Relaxed structures from a DFT study of an In vacancy near the interface of pseudomorphic In0.5Ga0.5As on InP(001)

They can include metastable forms and reference structures, such as a clean host or a free molecule. Learned potentials proposed many of the starting structures, and made any amorphous part.

A periodic cell (As112Ga48In143P80, charge +1), relaxed in HSE06:
383
Lattice="11.8138 11.8138 0 -11.8138 11.8138 0 0 0 35.5036" pbc="T T T"
As -1.527 1.569 0.747
As 7.451 10.245 0.747
As -1.525 19.288 0.749
As 1.545 22.057 0.75
As 1.544 4.341 0.751
As -7.43 7.471 0.754
As -1.527 7.476 0.754
As 4.381 7.478 0.751
As -4.358 10.242 0.76
As 1.544 10.25 0.756
As -7.432 13.382 0.752
As -1.519 13.378 0.759
As 4.381 13.383 0.751
As 1.548 16.148 0.754
As -4.36 16.152 0.754
As 7.45 16.153 0.751
Ga -2.942 2.955 2.232
In -5.893 5.906 2.192
In 0.014 5.911 2.186
Ga -8.847 8.86 2.234
Ga -2.936 8.858 2.248
Ga 2.968 8.868 2.235
In -11.801 11.817 2.179
In -5.892 11.817 2.187
In 0.019 11.817 2.204
In 5.921 11.817 2.181
Ga -8.846 14.772 2.234
Ga -2.936 14.768 2.237
Ga 2.97 14.768 2.242
In -5.891 17.727 2.184
In 0.015 17.722 2.182
Ga -2.94 20.676 2.23
As -1.583 4.454 3.68
As 4.327 4.459 3.68
As -4.294 7.354 3.694
As 1.614 7.366 3.68
As -7.489 10.359 3.68
As -1.574 10.355 3.699
As 4.331 10.365 3.682
As 10.233 10.362 3.676
As -10.203 13.268 3.677
As -4.29 13.266 3.683
As 1.625 13.27 3.7
As 7.52 13.267 3.68
As -1.576 16.268 3.682
As 4.33 16.264 3.694
As -4.29 19.178 3.681
As 1.615 19.17 3.681
In 0.018 2.957 5.121
In -5.894 8.861 5.131
In 0.033 8.86 5.148
In 5.934 8.871 5.125
In -5.881 14.777 5.122
In 0.026 14.778 5.136
In 5.932 14.763 5.137
In 0.018 20.675 5.119
Ga -2.933 5.899 5.181
Ga 2.977 5.921 5.164
Ga -8.843 11.818 5.162
Ga -2.937 11.813 5.176
Ga 2.992 11.816 5.187
Ga 8.88 11.814 5.164
Ga -2.929 17.725 5.166
Ga 2.971 17.721 5.177
As -4.293 4.404 6.641
As 1.602 4.436 6.607
As -1.565 7.387 6.633
As 4.355 7.401 6.619
As -10.209 10.328 6.614
As -4.313 10.328 6.629
As 1.633 10.327 6.64
As 7.521 10.334 6.626
As -7.467 13.304 6.608
As -1.557 13.298 6.618
As 10.251 13.298 6.617
As -4.297 16.245 6.62
As 1.61 16.244 6.643
As -1.555 19.206 6.62
As 4.338 19.207 6.631
As 4.373 13.289 6.652
Ga -2.918 2.932 8.114
In -5.885 5.9 8.086
In 0.027 5.906 8.097
Ga -8.848 8.866 8.094
Ga -2.939 8.858 8.093
Ga 3.021 8.872 8.113
In -11.793 11.812 8.075
In -5.9 11.819 8.091
In 0.029 11.81 8.084
In 5.97 11.812 8.136
Ga -8.824 14.795 8.056
Ga -2.924 14.77 8.078
Ga 2.984 14.761 8.097
In -5.87 17.742 8.087
In 0.026 17.739 8.11
Ga -2.924 20.673 8.085
As 4.346 4.448 9.544
As 1.621 7.404 9.549
As -10.194 13.316 9.512
As -4.291 13.293 9.544
As -1.565 4.42 9.581
As -4.304 7.378 9.565
As -7.504 10.349 9.576
As -1.576 10.343 9.552
As 4.414 10.317 9.624
As 10.259 10.331 9.56
As 1.63 13.27 9.559
As 7.589 13.257 9.643
As -1.563 16.239 9.558
As 4.35 16.237 9.569
As -4.272 19.206 9.573
As 1.612 19.225 9.599
In 0.087 2.979 11.015
Ga -2.935 5.905 11.032
Ga 3.007 5.954 10.997
In -5.901 8.862 11.023
In 0.02 8.873 11.015
Ga -2.939 11.817 11.018
Ga 2.999 11.799 11.028
Ga -8.841 11.89 11.002
In 0.02 14.74 11.011
In -5.865 14.789 10.998
In 5.942 14.75 11.031
Ga -2.921 17.716 11.027
Ga 2.976 17.711 11.03
In 6.058 8.882 11.136
Ga 8.953 11.743 11.125
In -0.004 20.688 11.073
As -4.277 4.406 12.508
As 1.621 4.505 12.467
As -1.575 7.394 12.483
As 4.369 7.399 12.5
As -4.318 10.35 12.483
As 1.603 10.347 12.491
As -10.276 10.492 12.535
As -7.45 13.309 12.471
As -1.575 13.28 12.491
As 4.38 13.25 12.506
As 1.629 16.198 12.472
As -4.297 16.254 12.493
As -1.536 19.149 12.521
As 4.306 19.215 12.495
As -1.378 1.414 12.578
As 7.726 10.266 12.707
Ga 2.98 2.996 13.859
Ga -2.948 8.873 13.933
Ga 2.968 8.864 13.934
Ga 2.983 14.73 13.937
Ga -2.939 14.765 13.945
Ga -2.861 2.956 13.976
In -5.899 5.908 13.972
In 0.02 5.947 13.966
In 5.957 11.743 13.97
In -5.904 11.811 13.974
In 0.009 11.81 13.975
In -5.894 17.708 13.976
In 0.058 17.654 13.959
Ga 2.909 20.683 13.966
As 0.025 23.573 14.066
Ga -2.623 20.578 14.259
As -10.257 13.291 15.264
As 4.299 4.394 15.42
As -1.586 4.466 15.429
As -4.318 7.423 15.414
As 1.609 7.422 15.429
As -7.525 10.322 15.408
As -1.596 10.319 15.422
As 4.312 10.318 15.429
As -4.313 13.307 15.419
As 1.599 13.31 15.426
As 7.478 13.355 15.407
As -1.604 16.225 15.43
As 4.272 16.259 15.407
As 1.506 19.271 15.422
As -4.3 19.175 15.462
In -0.541 20.758 16.349
In -0.011 2.953 16.841
Ga -8.988 11.735 16.828
Ga -2.973 5.945 16.877
Ga 2.95 5.902 16.86
In 5.887 8.828 16.888
In -5.929 8.868 16.904
In -0.001 8.871 16.915
Ga -2.962 11.811 16.866
Ga 2.948 11.817 16.87
In -5.952 14.713 16.907
In -0.017 14.761 16.907
In 5.851 14.83 16.926
Ga -3.002 17.666 16.925
Ga 2.891 17.766 16.855
Ga 8.542 12.164 17.215
As 1.235 22.128 18.079
As 1.525 4.489 18.314
As -4.399 4.557 18.349
As -4.394 10.431 18.338
As -7.545 13.147 18.291
As -1.545 13.191 18.347
As 4.36 13.213 18.348
As 1.509 16.343 18.332
As -1.558 19.145 18.26
As 4.327 19.13 18.325
As -1.541 7.309 18.35
As 4.363 7.28 18.354
As 1.534 10.432 18.352
As 7.4 10.395 18.382
As 10.301 13.273 18.402
As -4.426 16.266 18.363
In 2.784 20.701 19.758
In -0.009 5.894 19.927
In -2.975 8.872 19.905
In 2.94 8.853 19.904
In -5.976 11.797 19.917
In -8.883 14.741 19.895
In -2.98 14.735 19.915
In 2.926 14.785 19.902
In -0.042 17.755 19.897
In 5.858 17.754 19.949
In -2.934 20.632 19.915
In 0.006 23.551 19.911
In -2.994 3.023 19.951
In -0.012 11.813 19.953
In 5.86 11.83 19.984
In -5.925 17.695 19.956
P -7.489 10.292 21.312
P 1.432 1.468 21.367
P -1.479 4.437 21.419
P -4.466 7.419 21.392
P 1.455 7.391 21.388
P 7.354 7.396 21.394
P -1.487 10.317 21.399
P 4.411 10.31 21.412
P -4.489 13.281 21.382
P 1.454 13.32 21.396
P 7.36 13.323 21.404
P -7.409 16.202 21.394
P -1.497 16.236 21.366
P 4.412 16.235 21.396
P 1.425 19.233 21.364
P -1.495 22.129 21.399
In -5.983 8.874 22.845
In -8.89 11.802 22.839
In 2.916 17.741 22.836
In -0.02 2.933 22.885
In -2.983 5.931 22.867
In 2.933 5.895 22.856
In -0.016 8.854 22.886
In 5.894 8.854 22.9
In -2.99 11.806 22.85
In 2.929 11.822 22.864
In 8.842 11.816 22.863
In -5.931 14.752 22.89
In -0.028 14.785 22.876
In 5.88 14.782 22.899
In -2.973 17.712 22.853
In -0.025 20.67 22.895
P -4.443 4.445 24.347
P 1.46 4.423 24.339
P -1.498 7.384 24.35
P 4.407 7.368 24.343
P -4.476 10.334 24.318
P 1.463 10.34 24.342
P 7.372 10.343 24.348
P -7.419 13.269 24.336
P -1.508 13.287 24.326
P 4.408 13.288 24.347
P -4.447 16.241 24.338
P 1.459 16.261 24.332
P -1.505 19.185 24.345
P 4.393 19.197 24.333
P 1.458 22.155 24.344
P 10.313 13.281 24.351
In 2.936 2.946 25.819
In -0.016 5.902 25.817
In 5.892 5.901 25.82
In -2.988 8.868 25.808
In 2.939 8.859 25.818
In 8.846 8.859 25.825
In -5.93 11.81 25.816
In -0.023 11.819 25.808
In 5.891 11.817 25.824
In 11.799 11.811 25.827
In -2.97 14.764 25.817
In 2.932 14.778 25.814
In 8.844 14.772 25.824
In -0.018 17.722 25.823
In 5.882 17.732 25.814
In 2.932 20.677 25.823
P 1.462 1.474 27.298
P -1.488 4.43 27.296
P 4.417 4.423 27.291
P -4.449 7.386 27.29
P 1.462 7.379 27.288
P 7.368 7.379 27.293
P -7.398 10.335 27.295
P -1.498 10.339 27.28
P 4.418 10.335 27.291
P 10.325 10.335 27.298
P -4.448 13.286 27.287
P 1.458 13.291 27.283
P 7.37 13.292 27.294
P -1.491 16.24 27.291
P 4.415 16.249 27.289
P 1.46 19.196 27.295
In -0.01 2.955 28.772
In -2.966 5.912 28.767
In 2.944 5.906 28.767
In -5.918 8.863 28.771
In -0.016 8.863 28.757
In 5.897 8.86 28.768
In -8.869 11.814 28.774
In -2.966 11.815 28.767
In 2.94 11.817 28.763
In 8.85 11.816 28.772
In -5.917 14.765 28.768
In -0.011 14.767 28.767
In 5.895 14.773 28.766
In -2.963 17.719 28.77
In 2.943 17.723 28.771
In -0.01 20.674 28.774
P 1.476 4.423 30.244
P -1.489 7.393 30.239
P 4.417 7.388 30.241
P -4.431 10.33 30.244
P 1.471 10.329 30.234
P 7.381 10.329 30.243
P -7.393 13.296 30.246
P -1.489 13.295 30.241
P 4.416 13.298 30.238
P 10.325 13.297 30.245
P -4.432 16.233 30.243
P 1.474 16.235 30.241
P 7.381 16.238 30.241
P -1.489 19.201 30.245
P 4.418 19.204 30.245
P 1.476 22.142 30.247
In -0.002 0.002 31.701
In -2.957 2.957 31.735
In 2.952 2.956 31.738
In -5.909 5.91 31.701
In -0.004 5.912 31.698
In 5.904 5.907 31.698
In -8.861 8.861 31.741
In -2.955 8.863 31.737
In 2.947 8.863 31.731
In 8.857 8.861 31.736
In -5.907 11.815 31.704
In -0.003 11.814 31.697
In 5.901 11.817 31.697
In -2.955 14.766 31.738
In 2.95 14.768 31.735
In -0.002 17.72 31.701
P -1.471 4.454 33.194
P 4.438 4.451 33.197
P -4.434 7.363 33.196
P 1.47 7.365 33.196
P -7.374 10.357 33.2
P -1.469 10.358 33.196
P 4.434 10.359 33.192
P 10.344 10.357 33.194
P -10.341 13.27 33.197
P -4.432 13.267 33.201
P 1.471 13.268 33.193
P 7.377 13.27 33.192
P -1.468 16.261 33.197
P 4.437 16.264 33.194
P -4.436 19.174 33.194
P 1.473 19.173 33.197
In 0.005 2.958 34.646
In 5.91 8.864 34.644
In 5.911 14.77 34.647
In 0.005 20.676 34.646
In -2.949 5.91 34.696
In 2.958 5.912 34.694
In -5.898 8.862 34.654
In 0.005 8.866 34.652
In -8.854 11.816 34.695
In -2.945 11.814 34.701
In 2.957 11.817 34.694
In 8.864 11.817 34.691
In -5.9 14.77 34.65
In 0.007 14.767 34.651
In -2.948 17.721 34.694
In 2.96 17.721 34.696

A periodic cell (As112Ga48In143P80, net moment 1 μB), relaxed in HSE06:
383
Lattice="11.8138 11.8138 0 -11.8138 11.8138 0 0 0 35.5036" pbc="T T T"
As -1.529 1.569 0.747
As 7.449 10.245 0.747
As -1.526 19.287 0.749
As 1.544 22.057 0.75
As 1.542 4.34 0.75
As -7.432 7.47 0.753
As -1.528 7.474 0.752
As 4.379 7.477 0.751
As -4.359 10.241 0.758
As 1.542 10.249 0.755
As -7.433 13.381 0.752
As -1.52 13.376 0.758
As 4.38 13.382 0.75
As 1.547 16.148 0.754
As -4.361 16.151 0.754
As 7.448 16.152 0.751
Ga -2.944 2.954 2.234
In -5.895 5.905 2.193
In 0.011 5.91 2.188
Ga -8.849 8.858 2.235
Ga -2.939 8.855 2.246
Ga 2.965 8.867 2.237
In -11.803 11.816 2.18
In -5.894 11.815 2.187
In 0.017 11.816 2.204
In 5.919 11.816 2.183
Ga -8.849 14.771 2.234
Ga -2.937 14.765 2.238
Ga 2.969 14.766 2.242
In -5.894 17.725 2.186
In 0.013 17.721 2.184
Ga -2.942 20.675 2.231
As -1.586 4.453 3.681
As 4.324 4.457 3.681
As -4.296 7.353 3.693
As 1.609 7.367 3.682
As -7.489 10.357 3.68
As -1.576 10.351 3.696
As 4.327 10.364 3.683
As 10.231 10.36 3.677
As -10.204 13.267 3.677
As -4.291 13.263 3.684
As 1.623 13.269 3.7
As 7.518 13.267 3.681
As -1.577 16.265 3.683
As 4.328 16.262 3.693
As -4.292 19.176 3.682
As 1.614 19.169 3.682
In 0.015 2.956 5.124
In -5.895 8.858 5.134
In 5.93 8.869 5.129
In -5.884 14.773 5.123
In 0.025 14.776 5.141
In 5.929 14.762 5.143
In 0.017 20.673 5.122
Ga -2.936 5.897 5.184
Ga 2.972 5.919 5.166
In 0.027 8.859 5.154
Ga -8.844 11.815 5.164
Ga -2.937 11.806 5.177
Ga 2.988 11.816 5.19
Ga 8.877 11.813 5.167
Ga -2.932 17.721 5.168
Ga 2.97 17.718 5.179
As -4.297 4.405 6.644
As 1.599 4.435 6.609
As -1.569 7.383 6.638
As 4.348 7.399 6.619
As -10.209 10.326 6.614
As -4.313 10.323 6.631
As 1.625 10.329 6.642
As 7.517 10.333 6.627
As -7.469 13.3 6.609
As -1.556 13.289 6.617
As 10.248 13.297 6.618
As -4.299 16.24 6.62
As 1.609 16.242 6.644
As -1.557 19.202 6.62
As 4.339 19.202 6.632
As 4.369 13.288 6.655
Ga -2.923 2.931 8.119
In -5.888 5.899 8.098
In 0.022 5.901 8.106
Ga -8.848 8.861 8.097
Ga -2.943 8.853 8.105
Ga 3.012 8.872 8.114
In -11.794 11.81 8.076
In -5.9 11.814 8.096
In 0.029 11.813 8.1
In 5.967 11.812 8.141
Ga -8.827 14.791 8.059
Ga -2.925 14.76 8.075
Ga 2.983 14.761 8.107
In -5.876 17.737 8.087
In 0.026 17.737 8.114
Ga -2.928 20.668 8.085
As 4.342 4.444 9.545
As -10.195 13.313 9.513
As -4.293 13.29 9.545
As -1.562 16.225 9.549
As -1.568 4.413 9.588
As -4.307 7.373 9.579
As 1.615 7.402 9.552
As -7.501 10.341 9.575
As -1.576 10.338 9.559
As 4.4 10.319 9.618
As 10.258 10.327 9.553
As 1.628 13.278 9.575
As 7.584 13.259 9.644
As 4.346 16.236 9.578
As -4.28 19.202 9.566
As 1.613 19.223 9.599
In 0.081 2.966 11.025
Ga -2.939 5.894 11.049
Ga 3 5.948 11.003
In -5.91 8.855 11.042
In 0.019 8.868 11.029
Ga -2.94 11.816 11.025
Ga 3.001 11.802 11.043
Ga -8.841 11.882 11.002
In -5.869 14.785 11.003
In 0.023 14.755 11.033
In 5.94 14.75 11.047
Ga -2.924 17.701 11.01
Ga 2.973 17.713 11.044
In 6.038 8.877 11.123
Ga 8.954 11.74 11.118
In -0.003 20.691 11.073
As -4.275 4.394 12.526
As 1.615 4.498 12.47
As -1.574 7.386 12.492
As 4.362 7.395 12.499
As -4.319 10.348 12.489
As 1.605 10.346 12.498
As -10.268 10.487 12.53
As -7.454 13.304 12.471
As -1.575 13.28 12.495
As 4.38 13.252 12.522
As 1.619 16.223 12.5
As -4.301 16.254 12.491
As -1.536 19.126 12.49
As 4.294 19.213 12.517
As -1.385 1.402 12.582
As 7.688 10.276 12.673
Ga 2.97 2.983 13.866
Ga -2.951 8.867 13.94
Ga 2.978 8.869 13.947
Ga 2.99 14.748 13.949
Ga -2.938 14.77 13.948
Ga -2.896 2.904 14.01
In 0.012 5.929 13.983
In -5.908 11.809 13.982
In 0.013 11.813 13.983
In 5.989 11.786 14.007
In -5.903 17.703 13.979
In 0.063 17.705 14
In 5.906 17.708 13.984
Ga 2.876 20.669 13.997
As 0.027 23.559 14.059
Ga -2.69 20.558 14.168
As -10.267 13.286 15.27
As -1.585 4.434 15.433
As 4.292 4.387 15.42
As -4.318 7.416 15.417
As 1.61 7.418 15.428
As -7.53 10.321 15.409
As -1.595 10.318 15.424
As 4.335 10.315 15.432
As -4.313 13.311 15.419
As 1.605 13.313 15.428
As -1.604 16.233 15.427
As 4.285 16.248 15.437
As 7.594 13.243 15.486
As -4.316 19.177 15.457
As 1.405 19.378 15.493
In -0.756 21.029 16.367
Ga -8.988 11.736 16.838
Ga 2.86 17.805 16.827
In -0.027 2.92 16.884
Ga -2.965 5.926 16.871
Ga 2.948 5.9 16.864
In 5.913 8.845 16.93
In -5.931 8.867 16.902
In 0.003 8.867 16.917
Ga 8.993 11.713 16.95
Ga -2.961 11.813 16.866
Ga 2.962 11.813 16.864
In -5.946 14.723 16.912
In -0.014 14.769 16.904
In 5.923 14.762 16.898
Ga -2.989 17.691 16.919
As 1.239 22.145 18.099
As -1.559 19.195 18.234
As -4.395 4.545 18.341
As 1.525 4.487 18.314
As -1.54 7.303 18.346
As -4.394 10.431 18.336
As 1.539 10.432 18.348
As -7.54 13.158 18.293
As -1.543 13.197 18.344
As 4.37 13.213 18.339
As 1.508 16.36 18.323
As 4.32 19.132 18.32
As 4.362 7.279 18.352
As 7.426 10.417 18.375
As 10.277 13.241 18.398
As -4.419 16.286 18.357
In 2.786 20.713 19.754
In 2.931 2.932 19.899
In -2.985 2.994 19.923
In -0.009 5.888 19.928
In -2.973 8.869 19.897
In 2.946 8.854 19.905
In -5.973 11.802 19.914
In -0.007 11.815 19.944
In -2.978 14.748 19.907
In 2.933 14.791 19.878
In 5.859 17.747 19.928
In -0.049 17.789 19.865
In -2.978 20.632 19.901
In 0.015 23.599 19.908
In 5.889 5.887 19.958
In 5.886 11.824 19.956
P -7.482 10.298 21.316
P 1.447 1.48 21.39
P -1.485 4.429 21.412
P -4.467 7.414 21.383
P 1.455 7.391 21.387
P 7.348 7.389 21.411
P -1.485 10.318 21.394
P 4.417 10.318 21.405
P 10.319 10.317 21.376
P -4.483 13.289 21.378
P 1.459 13.327 21.384
P 7.36 13.322 21.402
P -7.406 16.205 21.398
P 4.412 16.237 21.388
P -1.491 16.255 21.351
P 1.425 19.24 21.359
In -5.977 8.874 22.836
In -8.883 11.804 22.844
In -2.986 11.81 22.842
In 8.85 11.81 22.842
In 2.915 17.745 22.821
In -0.021 2.943 22.884
In -2.98 5.927 22.855
In 2.934 5.898 22.854
In -0.015 8.855 22.881
In 5.888 8.859 22.896
In 2.932 11.824 22.85
In -5.928 14.754 22.889
In -0.025 14.795 22.856
In 5.883 14.78 22.886
In -2.97 17.712 22.852
In -0.033 20.683 22.876
P -4.444 4.446 24.342
P 1.461 4.428 24.343
P -1.5 7.385 24.346
P 4.405 7.371 24.346
P -4.472 10.336 24.315
P 1.464 10.345 24.337
P 7.374 10.347 24.343
P -7.411 13.272 24.342
P -1.503 13.294 24.317
P 4.407 13.291 24.342
P 10.312 13.281 24.345
P -4.443 16.241 24.341
P 1.46 16.264 24.326
P -1.501 19.19 24.341
P 4.394 19.198 24.327
P 1.458 22.155 24.341
In 2.938 2.948 25.816
In -0.017 5.906 25.814
In 5.893 5.903 25.816
In -2.986 8.869 25.802
In 2.937 8.863 25.814
In 8.845 8.861 25.816
In -5.924 11.81 25.815
In -0.023 11.823 25.799
In 5.893 11.819 25.814
In 11.799 11.814 25.818
In -2.967 14.764 25.813
In 2.932 14.78 25.805
In 8.843 14.772 25.814
In -0.016 17.725 25.814
In 5.882 17.733 25.806
In 2.932 20.677 25.814
P 1.462 1.474 27.296
P -1.49 4.431 27.292
P 4.419 4.426 27.291
P -4.45 7.387 27.286
P 1.461 7.383 27.289
P 7.369 7.381 27.291
P -7.397 10.335 27.293
P -1.497 10.343 27.276
P 4.419 10.339 27.288
P 10.325 10.336 27.294
P -4.444 13.286 27.288
P 1.459 13.294 27.28
P 7.369 13.293 27.291
P -1.488 16.243 27.288
P 4.415 16.25 27.285
P 1.462 19.197 27.293
In -0.01 2.956 28.766
In -2.967 5.912 28.761
In 2.943 5.908 28.763
In -5.918 8.863 28.767
In -0.017 8.866 28.754
In 5.896 8.862 28.763
In -8.869 11.814 28.769
In -2.963 11.815 28.765
In 2.94 11.819 28.757
In 8.85 11.817 28.765
In -5.915 14.766 28.764
In -0.01 14.769 28.762
In 5.894 14.774 28.76
In -2.962 17.72 28.765
In 2.943 17.724 28.767
In -0.01 20.676 28.768
P 1.476 4.424 30.242
P -1.49 7.394 30.237
P 4.418 7.39 30.24
P -4.431 10.33 30.243
P 1.471 10.331 30.233
P 7.381 10.33 30.24
P -7.393 13.296 30.244
P -1.488 13.297 30.241
P 4.416 13.299 30.236
P 10.325 13.298 30.242
P -4.431 16.234 30.242
P 1.475 16.236 30.241
P 7.38 16.239 30.238
P -1.489 19.202 30.243
P 4.418 19.204 30.243
P 1.476 22.142 30.245
In -0.003 0.003 31.698
In -2.958 2.957 31.732
In 2.951 2.956 31.735
In -5.91 5.91 31.698
In -0.005 5.913 31.695
In 5.903 5.908 31.696
In -8.862 8.862 31.737
In -2.956 8.862 31.735
In 2.947 8.864 31.729
In 8.856 8.861 31.733
In -5.908 11.815 31.701
In -0.003 11.815 31.696
In 5.901 11.817 31.693
In -2.956 14.767 31.736
In 2.95 14.769 31.732
In -0.003 17.721 31.699
P -1.471 4.453 33.192
P 4.437 4.452 33.196
P -4.435 7.362 33.195
P 1.47 7.365 33.194
P -7.375 10.357 33.198
P -1.47 10.358 33.195
P 4.433 10.359 33.191
P 10.343 10.357 33.193
P -10.342 13.27 33.195
P -4.433 13.268 33.199
P 1.471 13.269 33.193
P 7.376 13.27 33.191
P -1.469 16.262 33.197
P 4.436 16.264 33.193
P -4.437 19.175 33.194
P 1.472 19.174 33.196
In 0.003 2.958 34.645
In 5.908 8.863 34.644
In -5.902 14.77 34.65
In 5.91 14.769 34.646
In 0.004 20.676 34.646
In -2.95 5.909 34.694
In 2.957 5.912 34.693
In -5.9 8.861 34.652
In 0.004 8.865 34.651
In -8.856 11.816 34.694
In -2.946 11.813 34.7
In 2.956 11.816 34.693
In 8.862 11.816 34.69
In 0.006 14.766 34.651
In -2.95 17.721 34.694
In 2.958 17.72 34.695
